DFT results

orthorhombic Ag1 Au1 Pd1 Se1 (Amm2, #38), superlattice with 1/1 periodicity
functional: SCAN+rVV10
DOS within ~0.4 eV of EF: 0.286 states/eV per atom

NiPtGe4 (P2/m), 1 + 1 superlattice
functional: SG4
DOS within ~0.4 eV of EF: 0.371 states/eV per atom

tetragonal As1 Ca2 P1 Sn2 (P4mm, #99)
functional: WC
DOS within ~0.4 eV of EF: 0.235 states/eV per atom

tetragonal Fe1 Mn1 Si1 V1 (I-4m2, #119), superlattice with 3/3 periodicity
functional: rMS-RPBEl
DOS within ~0.4 eV of EF: 0.768 states/eV per atom
degree of spin polarisation around EF: -17.29 %
largest single-site spin moment (m_max): 2.460 Bohr magnetons

trigonal C1 Mo1 N1 Nb1 (P-3m1, #164), superlattice with 2/2 periodicity
functional: HSE06
DOS within ~0.4 eV of EF: 0.354 states/eV per atom

tetragonal Ag1 Cu1 Mg4 Ru2 (P4/mmm, #123), superlattice with 2/2 periodicity
functional: PBEsol
DOS within ~0.4 eV of EF: 0.498 states/eV per atom

La2ZrTiGe2 (P-4m2)
functional: r2SCAN
DOS within ~0.4 eV of EF: 1.159 states/eV per atom

1T-PtSe2 (P-3m1, #164)
functional: HSE06+D3(BJ)
DOS within ~0.4 eV of EF: 0.132 states/eV per atom

VPdAu (Pmmm), 1 + 1 superlattice
functional: LDA
DOS within ~0.4 eV of EF: 0.849 states/eV per atom

tetragonal C1 Ga2 N1 Y6 (P4/mmm, #123), superlattice with 1/1 periodicity
functional: PBEsol
DOS within ~0.4 eV of EF: 0.319 states/eV per atom

tetragonal Au1 Mg1 Pt1 Ta1 (P4mm, #99), superlattice with 1/1 periodicity
functional: PBEsol
DOS within ~0.4 eV of EF: 0.534 states/eV per atom
Voigt–Reuss–Hill shear modulus: 67.67 GPa
VRH-averaged elastic modulus E: 177.5 GPa
highest phonon frequency at q = 0 for the cell used in the calculation: 269.2 cm^-1
Poisson's ratio (Hill): 0.311
speed of sound (longitudinal, polycrystalline): 4.033 km/s

monoclinic Bi1 Sb1 Te2 U2 (P21/m, #11), superlattice with 2/2 periodicity
functional: HSE06
DOS within ~0.4 eV of EF: 0.432 states/eV per atom
degree of spin polarisation around EF: 66.57 %
largest single-site spin moment (m_max): 2.695 Bohr magnetons

Li2ReS3 (R-3c)
functional: OFR2
DOS within ~0.4 eV of EF: 0.492 states/eV per atom

orthorhombic As2 Pt2 Yb1 (Fmmm, #69)
functional: MS-B86bl
DOS within ~0.4 eV of EF: 0.436 states/eV per atom

tetragonal Co1 Ru1 Sc1 Ti1 (P4mm, #99)
functional: PBEsol
DOS within ~0.4 eV of EF: 0.509 states/eV per atom
degree of spin polarisation around EF: 5.62 %
largest single-site spin moment (m_max): 0.326 Bohr magnetons

tetragonal Ge1 Nb6 Sb1 (P-4m2, #115), superlattice with 2/2 periodicity
functional: vdW-DF-cx
DOS within ~0.4 eV of EF: 0.959 states/eV per atom

rutile NbO2 (P42/mnm)
functional: SCAN+rVV10
DOS within ~0.4 eV of EF: 0.428 states/eV per atom

monoclinic Al1 Co1 Mn2 Sc2 (C2/m, #12)
functional: rMS-RPBEl
DOS within ~0.4 eV of EF: 0.816 states/eV per atom
degree of spin polarisation around EF: -5.88 %
largest single-site spin moment (m_max): 1.099 Bohr magnetons

cubic Cu4 In1 Li1 (F-43m, #216)
functional: vdW-DF
DOS within ~0.4 eV of EF: 0.409 states/eV per atom

orthorhombic Cu5 Mo1 Rh1 Ta1 (Amm2, #38), superlattice with 1/1 periodicity
functional: HSE06
DOS within ~0.4 eV of EF: 0.520 states/eV per atom

orthorhombic Ca1 Ge4 Ni2 Sn2 Sr1 (Aem2, #39), superlattice with 2/2 periodicity
functional: PBEsol
DOS within ~0.4 eV of EF: 0.340 states/eV per atom

Hf2Zr2C2SeS (P-6m2), 1 + 1 superlattice
functional: LDA
DOS within ~0.4 eV of EF: 0.225 states/eV per atom

orthorhombic B2 C1 Ni1 Pt1 Y1 (Cmme, #67), superlattice with 1/1 periodicity
functional: WC
DOS within ~0.4 eV of EF: 0.378 states/eV per atom

orthorhombic Pb1 Ti2 (Cmcm, #63)
functional: r2SCAN
DOS within ~0.4 eV of EF: 1.076 states/eV per atom

rhombohedral Cd1 Hg1 Se2 (R-3m, #166)
functional: LDA
DOS within ~0.4 eV of EF: 0.423 states/eV per atom

trigonal Al1 Cu3 Ga1 Hf2 Ni1 (P3m1, #156), superlattice with 3/3 periodicity
functional: PBEsol
DOS within ~0.4 eV of EF: 0.442 states/eV per atom

monoclinic Nb2 Pt1 V2 (P2/m, #10), superlattice with 1/1 periodicity
functional: WC
DOS within ~0.4 eV of EF: 1.167 states/eV per atom

monoclinic Au1 In3 Pt1 (P2/m, #10), superlattice with 1/1 periodicity
functional: WC
DOS within ~0.4 eV of EF: 0.322 states/eV per atom

TiNbCu4Al2 (P4/mmm), 1 + 1 superlattice
functional: r2SCAN
DOS within ~0.4 eV of EF: 0.469 states/eV per atom
degree of spin polarisation around EF: 10.03 %
largest single-site spin moment (m_max): 0.694 Bohr magnetons

trigonal Ba1 Ge2 (P-3m1, #164)
functional: HSE06
DOS within ~0.4 eV of EF: 0.104 states/eV per atom

MoSi2-type Ti2Zn (I4/mmm, #139)
functional: v2-sregTM
DOS within ~0.4 eV of EF: 0.836 states/eV per atom

tetragonal Ni1 Pt1 Ti4 (P4/nmm, #129), superlattice with 2/2 periodicity
functional: WC
DOS within ~0.4 eV of EF: 0.837 states/eV per atom